Simulation summary

crystal; space group; method; remark; highest Γ-point phonon frequency [1/cm]
TaPt7; I4/mmm; EAM (force field); without LO-TO splitting; 159
trigonal Sn3Ge2Si3; P3m1, No. 156; GFN1-xTB (tight binding); without LO-TO splitting; 365
CdZrN2; P3m1; HSE06; without LO-TO splitting; 659
orthorhombic Ru2NiCuAl6; Amm2, No. 38; PET-OMat-S (machine-learned potential); without LO-TO splitting; 372
trigonal Rh3CuAl2; P3m1, No. 156; PBEsol; without LO-TO splitting; 399
FeCo2Zn; Fm-3m; BEEF-vdW; without LO-TO splitting; 258
tetragonal EuSnSeTe; I-4m2, No. 119; MACE-MPA-0 (machine-learned potential); without LO-TO splitting; 149
tetragonal Zn3BeN2O; P4/mmm, No. 123; MACE-MPA-0 (machine-learned potential); without LO-TO splitting; 1209